Simulation summary

| Formula | Space group | Functional | Formation energy [eV/atom] |
|---|---|---|---|
| tetragonal Pd₄Ni₃ | I4/mmm | r2SCAN meta-GGA | 0.02 |
| orthorhombic CdK₄O₃ | Imm2 | r2SCAN+rVV10 | -1.24 |
| orthorhombic SnPt₂Pd₅Co₂ | Cmmm | r2SCAN meta-GGA | -0.22 |
| orthorhombic AuAgSrGe | Pmm2 | r2SCAN meta-GGA | -0.54 |
| triclinic RuPoBr₆ | P1̄ | r2SCAN+rVV10 | -0.37 |
| orthorhombic HfGaScO₅ | Cmc2₁ | r2SCAN meta-GGA | -3.20 |
| monoclinic ZnSi₂O₅ | P2₁/c | r2SCAN meta-GGA | -2.66 |
| triclinic VOF | P1̄ | r2SCAN+U | -2.79 |